Computed values

According to r2SCAN+rVV10, ordered MgSn₀.₅Si₀.₅P₂ in I4̄ has a calculated band gap of 1.91 eV.
According to r2SCAN+U, Na4Ni5Nb2O12 in P2 has a calculated band gap of 2.29 eV.
According to HSE06 hybrid DFT, RaBa₃SrO(O₂)₄ in P4/nmm has a calculated band gap of 3.70 eV.
According to r2SCAN+rVV10, TlCu3S2 in C2/m has a calculated band gap of 0.54 eV.
At the HSE06 hybrid DFT level, La₂ZnO₄ in P4₂/ncm shows a calculated band gap of 3.13 eV.
At the r2SCAN0 level, Cs3BS3 in R-3c shows a calculated band gap of 4.03 eV.
According to r2SCAN+rVV10, CrGe₃Te₅ in P3m1 has a calculated band gap of 0.00 eV.
According to r2SCAN meta-GGA, TiSn₂ in Fddd has a calculated band gap of 0.00 eV.